First-principles data

NbCl₅⁺ + NH₃ + 2e⁻ channel in electron ionization of gas-phase NbCl₅(NH₃) | r²SCAN-D4//ωB97X-D3(BJ) (remark: not checked against measurements) | reaction threshold energy from thermochemistry at 0 K: 11.06 eV
gaseous MeNO2, name: nitromethane | ωB97M-V//ωB97X-D3(BJ) | O 2p contribution to the orbital occupied by the extra electron at the optimized anion geometry: 53 % | N 2p contribution to the orbital occupied by the extra electron at the optimized anion geometry: 32 % | H 1s contribution to the orbital occupied by the extra electron at the optimized anion geometry: 5 % | proportion of the additional electron's orbital in the relaxed negative ion not described by the free atoms' occupied shells: 6 % | rms radius of the added electron's orbital at the anion equilibrium geometry: 1.6 Å
amorphous InGaZnO4, Zn atom (with a share of the trapped electrons; neighbours O at 2.02, 2.04 and 2.05 Å; nearest metal In at 2.52 Å; 3.48 Å from the defect) at interstitial H (charge -1; as a hydroxyl; nearest metals Zn at 2.6 Å, Ga at 2.7 Å, In at 2.7 Å, Zn at 2.8 Å and Ga at 2.8 Å) | r2SCAN meta-GGA (remark: such values missed their lab check; a learned potential made the glass; metals trap two of the electrons, and in HSE06 such forms are almost never as stable as charge +1) | nuclear quadrupole coupling constant C_Q of ⁶⁷Zn: 29.3 MHz | asymmetry parameter of the nuclear quadrupole interaction: 0.45
(101) surface of α-cristobalite SiO₂ with a single-silanol density of 4.9 nm⁻², Hf atom (in C6H20HfN3O3Sn; bonded to 2 O and 3 N) of the adsorbed product of the step Sn-O-H* + Hf(NMe2)4 → Sn-O-Hf(NMe2)3* + HNMe2 (earlier: SnCl4 binds at O-H and loses Cl as HCl, then H2O replaces the grafted group's Cl with OH, releasing HCl (three times)), areal coverage of 0.61 per square nanometer | r²SCAN ΔSCF on r²SCAN+rVV10 geometries (remark: not checked against measurements; the product may have lower forms; less sure for a transition metal in a compound) | Hf 4f7/2 core-level binding energy shift relative to hafnium bonded to 4 nitrogen atoms in gas-phase tetrakis(dimethylamido)hafnium: 1.38 eV | initial-state part of the Hf 4f7/2 shift (relative to Hf bonded to 4 N in gaseous Hf(NMe2)4): 1.77 eV | final-state (screening) part of the Hf 4f7/2 shift (relative to Hf bonded to 4 N in gaseous Hf(NMe2)4): -0.39 eV
Ir (Fm3̄m), Si on Ir's site at the top of the slip by 1/6[11-2] on (111) | PBEsol on r²SCAN geometries (remark: not checked against measurements) | segregation energy at the site closest to the fault plane (negative = bound): -0.198 eV
TiN(001)/a-HfO₂/TiN(001) MIM structure, O atom (bonded to 3 Hf at 2.07 to 2.18 Å; 4.1 Å into the amorphous HfO2 from the electrode's outer plane) in a stack | LAK ΔSCF on r²SCAN geometries (remark: atoms' shifts narrowly missed their lab check; one small model of the interface; the stack has a lower, rebuilt form; the shift's zero is unsure by a few tenths of an eV) | ΔBE(O 1s) vs. the mean in amorphous HfO₂ at 3–5.5 Å from the metal: -0.20 eV
dissociation of adsorbed AlCl₂F into AlClF* and Cl* on Al-terminated Al₃Ta(110) | harmonic transition-state theory on RPBE//rev-vdW-DF2 | log10(k1/s⁻¹), forward step, T = 200 °C: 7.4 | log10(k1/s⁻¹), forward step, T = 300 °C: 8.4 | log10(k1/s⁻¹), forward step, T = 400 °C: 9.1 | log10 of the backward rate constant in site⁻¹ s⁻¹ at 300 °C and unit coverages: 12.1 | log10 of the reaction probability per gas-surface collision at 300 °C: 0.0
V_O in a-In-Ga-Zn-O (In:Ga:Zn = 4:1:1), realization no. 2 of the 174-atom cell | HISS + transition-state theory with r²SCAN prefactors (remark: a learned potential made the glass; not checked against measurements; corrected for the glass's own relaxation) | log10 of the effective defect diffusivity in cm²/s at 100 °C, Fermi level at the conduction band minimum, including trapping at charge 0: -22.8 | log10 of the effective defect diffusivity in cm²/s at 200 °C, Fermi level at the conduction band minimum, including trapping at charge 0: -18.2 | log10 of the effective defect diffusivity in cm²/s at 300 °C, Fermi level at the conduction band minimum, including trapping at charge 0: -15.2 | log10 of the effective defect diffusivity in cm²/s at 400 °C, Fermi level at the conduction band minimum, including trapping at charge 0: -13.2
first transition state in the aqueous cleavage of the In-O bond of In(OH)2(H2O)-OGa(OH)2(H2O) (a cluster model of an oxide of In, Ga, Zn or Sn, such as IGZO or ITO) by oxalic acid, 3 further explicit waters, etchant at 1 mol/L, a path on which the metal first binds the new group; at this point: In-O forms | B3LYP-D4/C-PCM | In–O distance to the leaving group: 2.104 Å | imaginary-mode frequency νi (magnitude): 114 1/cm | length of the forming In–O bond: 2.985 Å | angle of the bond being formed to the leaving-group bond: 125 °
Ni(CH3CH(CH2)NCHCHNCH(CH3)CH3) adsorbed on Ni-terminated δ-Ni2Si(100) (axes b < a < c) | r²SCAN+rVV10//rev-vdW-DF2 (remark: the same calculation in rev-vdW-DF2 missed its lab check) | formation energy w.r.t. Ni(s) + CH₄(g) + NH₃(g) + H₂(g): 7.25 eV
Hf_Ga-H complex near the a-Al₂O₃/a-InGa₃Zn₂O₈ interface, 2.2 Å deep in a-InGa₃Zn₂O₈, measured from interface 1 | r2SCAN meta-GGA (remark: one site in one model; not checked against measurements) | energy released on binding a free H atom, with the Fermi level at the valence-band maximum of amorphous InGa₃Zn₂O₈: 4.65 eV | H binding energy with EF at midgap of a-InGa₃Zn₂O₈ (free-atom reference, positive = bound): 3.79 eV | hydrogen binding energy (positive when bound, relative to the free atom) for EF at the bottom of the conduction band of amorphous InGa₃Zn₂O₈: 2.94 eV
a free-standing (001) film of 6 cation layers cut from polar orthorhombic (Pca21) ZrO2, polar axis c, 1×2 cell, with 2 × (OH⁻ added on the positive face and H⁺ added on the negative face) per 53 Å² cell | one-shot HSE06 on r²SCAN+rVV10 orbitals and geometries (remark: not checked against measurements; rough, as the bare film leaves this phase) | E(products) − E(reactants) per pair of charges put on the faces when the bare slab takes up H₂O: -1.230 eV
one hydrogen atom introduced into the amorphous Mo₂C structure, results from individual cells averaged | r²SCAN on a learned potential's geometries (remark: a learned potential made the glass) | mean hop length along the easiest endless path: 1.5 Å
the gas-phase dissociation Al(SiMe3)Cl2⁺ → Al(SiMe3)Cl⁺ (rearranged) + Cl | ωB97M-V//ωB97X-D3(BJ) (remark: not checked against measurements) | 0 K dissociation energy: 2.12 eV
aqueous half-reaction [MoOCl2(OH)2(H2O)]⁻ + H⁺ + e⁻ ⇌ [MoCl2(OH)3(H2O)]⁻ | ωB97M-V/SMD//B3LYP-D4 with 12 explicit outer waters (remark: the method's mean absolute error on like measurements is 0.19 V) | standard reduction potential E° versus the standard hydrogen electrode: 0.08 V
O at the symmetric tilt GB in hcp Ru with boundary plane (112̄1) and tilt axis [11̄00], interstitial segregant, 1.19 atoms/nm² of boundary | PBEsol + Landauer transport (remark: the same calculation in r2SCAN missed its lab check on pure metals' clean boundaries) | excess specific resistance relative to the clean boundary: 0.111 fΩ m² | RA product: 0.509 fΩ m² | electron reflection coefficient R (mean): 44.3 % | area-normalised Landauer conductance, G/A: 0.8697 ×10¹⁵ S/m²